With scalar-relativistic r2SCAN, we obtain for an isolated pair of neutral Ti and Ir atoms (lowest electronic state found) an energy of the next electron configuration found above the lowest (1 Å apart) of 0.75 eV, an energy of the next electron configuration found above the lowest (1.1 Å apart) of 0.54 eV, an energy of the next electron configuration found above the lowest (1.2 Å apart) of 0.24 eV, an energy of the next electron configuration found above the lowest (1.3 Å apart) of 0.08 eV, an energy of the next electron configuration found above the lowest (1.4 Å apart) of 0.40 eV and an energy of the next electron configuration found above the lowest (1.5 Å apart) of 0.68 eV. With ωB97M-V//ωB97X-D3(BJ), we obtain for gaseous SiH2(OMe) (name: dihydrido(methoxo)silicon) a Si 3p share of the orbital emptied by vertical ionization of 60 %, a O 2p share of the orbital emptied by vertical ionization of 13 %, a Si 3s share of the orbital emptied by vertical ionization of 13 %, a H 1s share of the orbital emptied by vertical ionization of 10 %, a share of the orbital emptied by vertical ionization that lies outside the free atoms' occupied shells of 4 % and a root-mean-square radius of the orbital emptied by vertical ionization of 1.6 Å. Calculations on the aqueous cleavage of the Si-O bond of SiF2-O in the ring SiF2O(SiH2O)4 (a cluster model of SiO2) by water (3 further explicit waters, in pure water, associative path) with ωB97M-V/SMD//B3LYP-D4 (remark: this method missed its lab check; the change with temperature is unreliable) yield a Gibbs energy barrier at 80 °C (largest rise from the reactants or any minimum reached first) of 51.0 kJ/mol, a log10 of the Eyring rate per bond in s⁻¹ (80 °C, in pure water) of 5.3, a Gibbs energy barrier at 160 °C (largest rise from the reactants or any minimum reached first) of 65.5 kJ/mol and a log10 of the Eyring rate per bond in s⁻¹ (160 °C, in pure water) of 5.1. With r2SCAN molecular dynamics, we obtain for one impact of a neutral 50 eV Ar atom on rearranged form of amorphous Si3N4 with F and NH (incident along the normal, on a line that passes 1.77 Å from H 0.7 Å above the top and 1.30 Å from N at the top, slab at 0 K, depths below the host's highest atom, negative above it) (remark: the total energy wasn't well conserved; one trajectory, not a mean; a learned potential made the glass) a kinetic energy of the projectile (at 25 fs) of 14.58 eV, a kinetic energy of the projectile (at 33.1 fs) of 6.35 eV, a kinetic energy of the projectile (at 58.3 fs) of 3.13 eV, a kinetic energy of the projectile (at 100.8 fs) of 1.58 eV, a kinetic energy of the projectile (at 157.3 fs) of 2.76 eV and a kinetic energy of the projectile (at 190.2 fs) of 2.85 eV. Calculations on the reaction Ru(PhEt)(Et-chd) → Ru(PhEt)* + Et-chd (Ru(PhEt)(Et-chd) = (1-ethyl-1,4-cyclohexadiene)(ethylbenzene)ruthenium) on amorphous WO3 with 4.1 OH per nm² (a model of tungsten's native oxide) (1.46 nm² cell) with HSE06-D3(BJ)//r2SCAN+rVV10 (remark: not checked against measurements; its electronic state is in doubt; may be too low, as electrons probably enter the slab's coarsely sampled conduction band; one patch of a glass that a learned potential made) yield a reaction energy (from the separated reactants to the separated products) of -0.43 eV. Calculations on Al-site Na in YAl$_{3}$N$_{4}$ (yttrium aluminum nitride) (#8) (an ordered alloy, on the 2a site with 4 N neighbours at a mean 1.95 Å) with DFT-HSE06 (remark: this charge state isn't settled) yield a distance from the Na atom to its nearest neighbour, N (charge +4) of 2.24 Å, a displacement of the Na atom from the lattice site (charge +4) of 1.70 Å, a distance from the Na atom to its nearest neighbour, N (charge 0) of 2.18 Å, a displacement of the Na atom from the lattice site (charge 0) of 0.61 Å, a distance from the Na atom to its nearest neighbour, N (charge -2) of 2.26 Å and a displacement of the Na atom from the lattice site (charge -2) of 0.09 Å. With PBE0-D3(BJ)/SMD//B3LYP-D4 with 12 explicit outer waters, we obtain for the aqueous equilibrium [Cu(C3H4N2)(H2O)3]⁺ ⇌ [Cu(C3H4N2)(OH)] + 2 H2O + H⁺ (ligand, in any protonation state: pyrazole) (remark: the same calculation in ωB97M-V/SMD missed its lab check; the method's mean absolute error on like measurements is 2.2 log units) a pKa at 25 °C of 8.5. Calculations on Cl on O's site in a stack of amorphous HfO2 between Pt(111) electrodes (2.1 Å from the electrode's outer plane at interface 1, at a site bonded to 2 Hf + 1 Pt, 9.9×10¹³ per cm²) with DFT-HSE06 (remark: one site in one model; includes another atom's leaving its site; run without spin) yield a number of Bader electrons that the electrode gains from the defect of 0.41 and a Bader charge of the Cl atom of -0.56 e. Calculations on C atoms dispersed at random in the lattice interstices of iridium (Ir) (#225) (12.0 per 100 lattice sites, atoms at rest, averaged over directions) with LDA + Kubo-Greenwood on PBEsol geometries (remark: not checked against measurements; spin-orbit coupling, which is left out, would probably raise it) yield a residual resistivity of 24.6 μΩ cm and a residual resistivity per defect concentration of 2.0 μΩ cm per % of sites. Calculations on CH3CHO adsorbed on Rh(111) with rev-vdW-DF2 (remark: this method missed its lab check on binding energies; some starts fell apart, so it may be short-lived) yield a harmonic free energy of adsorption at 10 Pa (200 °C) of 0.36 eV, a harmonic free energy of adsorption at 10 Pa (300 °C) of 0.63 eV and a harmonic free energy of adsorption at 10 Pa (400 °C) of 0.90 eV. With rev-vdW-DF2, we obtain for the reaction Ru(acac)2(CO)2* → Ru(acac)(CO)2* + acac* on Ru(10-15) (acac: acetylacetonate) (remark: this method missed its lab check; DFT didn't follow the whole path) an activation barrier from the adsorbed reactant of 0.03 eV and an energy of the transition state relative to the gas-phase reactant of -3.34 eV. With transition-state theory on r2SCAN+rVV10, we obtain for the etch step (*Si)2(*SiBr)SiBr + HBr(g) → (*Si)(*SiBr)SiBr2 + *SiH (HBr breaking the Si-Si back bond) on Si(100)-(2×1), with one Br on each dimer atom (1.18 nm² cell) (remark: this method missed its lab check on barriers; a higher saddle may lie on the way; other bonds change too) a log10 of the rate of crossing the barrier in s⁻¹ (from the gas at 1 Torr, per free site, 25 °C) of -30.8, a log10 of the rate of crossing the barrier in s⁻¹ (from the gas at 1 Torr, per free site, 250 °C) of -16.5, a log10 of the rate of crossing the barrier in s⁻¹ (from the gas at 1 Torr, per free site, 600 °C) of -8.8, a log10 of the rate constant of crossing the barrier in s⁻¹ (from the adsorbed state, 25 °C) of -24.8 and a log10 of the rate constant of crossing the barrier in s⁻¹ (from the adsorbed state, 250 °C) of -9.3. With ωB97X-D3(BJ), we obtain for gaseous SrCl (name: strontium monochloride) a Sr-Cl distance of 2.563 Å. With DFT-PBEsol, we obtain for a rutile TiO$_{2}$ supercell (16 formula units) containing 2 oxygen vacancies and 4 Al substituting for Ti (lowest arrangement found, stress-free, space group C2/m, the ideal rutile cell's axes a ≤ b) (remark: not checked against measurements) a lattice constant a of 4.561 Å, a lattice constant b of 4.579 Å, a lattice constant c of 2.923 Å, a volume per formula unit of 30.49 Å³ and a largest deviation of a cell angle from 90° of 3.0 degrees. With DFT-PBEsol, we obtain for perovskite SrTiO$_{3}$:Ca (4 Ca_Sr per 8 f.u.) (one quasi-random cell, (001) film clamped to the lattice of SrVO3, space group Pm, pseudocubic axes a ≤ b, single domain at 0 K and fixed strain) (remark: the same calculation in r2SCAN+rVV10 missed its lab check; the perovskite cell's tilts and polarity may come from its cation order; for one orientation of the dopants; the cell is polar, so this may be a frozen ferroelectric's response; omits the quantum motion that keeps real SrTiO3 non-polar) a mean static permittivity of 114, a static permittivity normal to the film of 50.6, a static permittivity along a of 131, a static permittivity along b of 160 and a static permittivity along c of 50.6. Calculations on a free-standing (010) film of 10 cation layers cut from β (C2/m) Ga2O3 (indexed on a 12.2 × 3.0 × 5.8 Å cell, at +2% biaxial strain, bare) with r2SCAN on r2SCAN+rVV10 geometries (remark: not checked against measurements) yield a surface energy (mean of both faces, relative to the equally strained crystal) of 1.5 J/m2, an energy relative to the bulk β (C2/m) phase without strain of 354.7 meV per cation, an energy of the equally strained crystal that it was cut from relative to the bulk β (C2/m) phase without strain of 18.1 meV per cation and a magnitude of the difference between its faces' vacuum levels of 0.00 eV. Calculations on tetrakis(dimethylamido)hafnium adsorbed on a full inhibitor layer of methanesulfonic acid (bound by MeSO3H → CH3SO3* + ½ H2; 5.4 per nm²), less one molecule per cell, on clean Cu(111) (1.48 nm² cell) with transition-state theory on rev-vdW-DF2//r2SCAN+rVV10 (remark: not checked against measurements; the inhibitors move aside, over an unknown barrier; the reference layer relaxed to a lower form; with estimated vibrations) yield a Arrhenius activation energy of molecular desorption (250 °C) of 0.98 eV, a log10 of the rate constant of molecular desorption in s⁻¹ (150 °C) of 10.6 and a log10 of the rate constant of molecular desorption in s⁻¹ (250 °C) of 12.9. With r2SCAN+rVV10, we obtain for w-Ga$_{0.75}$Sc$_{0.25}$N with 6.25% O on the anion sublattice and 2.08% compensating vacancies on the cation sublattice (stress-free, one quasi-random Ga35Sc12N45O3 cell, single domain) (remark: not checked against measurements) an elastic constant C11 of 286 GPa, an elastic constant C12 of 135 GPa, an elastic constant C13 of 116 GPa, an elastic constant C33 of 251 GPa and an elastic constant C44 of 76 GPa. Calculations on P-site O in zinc-blende indium(III) phosphide (charge -1, no free-carrier scattering, 1e20 defects/cm³) with r2SCAN + T-matrix and Boltzmann transport (remark: this method missed its lab check on dopants that give free carriers; the defect's scattering is probably a little low) yield a lattice thermal conductivity at 300 K (with only the defect's force-constant change) of 27.1 W/(m K). With DFT-HSE06, we obtain for O-site C next to H at an interstitial site in monoclinic zirconium dioxide (#14) (charge 0, spin 1/2, on the O site with 3 Zr at a mean 2.09 Å, about C1 symmetry, nucleus: Zr with 6 O at 2.04 to 2.29 Å and 1 C at 2.33 Å, 2.33 Å from the atom with the most spin) (remark: this charge is never the stable one) a quadrupole coupling eQVzz/h of ⁹¹Zr of -23.6 MHz, a field-gradient asymmetry η of 0.43, a net spin on the atom (in its Voronoi cell) of 0.046 electrons, a net s spin on the atom (in its PAW sphere) of 0.008 electrons, a net p spin on the atom (in its PAW sphere) of 0.003 electrons and a net d spin on the atom (in its PAW sphere) of 0.027 electrons. Calculations on tricarbonyl(2,3-dimethylbutadiene)ruthenium adsorbed on Mo(110), with half a layer of O in threefold hollows (2×1) (coverage 0.89 per nm², reacted: split into RuC8H10O2 (on Mo and O) and CO (on Mo), 1 Ru-C bond opened) with vdW-DF2 (remark: not checked against measurements; other products may be lower) yield a reactive adsorption energy from the gas (negative if exothermic) of -0.57 eV. With CCSD(T)//ωB97X-D3(BJ), we obtain for the gas-phase dissociative electron attachment e⁻ + TiCpMe2 → TiCpMe⁻ + CH3 (remark: not checked against measurements; a ground state's spin is unsure) a thermochemical threshold energy at 0 K of 2.34 eV. With DFT-r2SCAN, we obtain for substitutional Ag on Ru sites at the Σ3 (112)[1$\bar{1}$0] STGB in CsCl-structured RuAl (1.15 solute atoms per nm²) (remark: not checked against measurements; the solute's site lies off the boundary plane) a segregation energy from the same sort of site in bulk RuAl (negative if bound) (most stable site) of -0.01 eV. With B2GP-PLYP-D3(BJ)//ωB97X-D3(BJ), we obtain for gaseous RuH3 (name: ruthenium trihydride) (remark: not checked against measurements) a vertical ionization energy of 8.89 eV, an adiabatic ionization energy (the cation is rearranged) of 7.74 eV and a vertical electron affinity of 0.93 eV.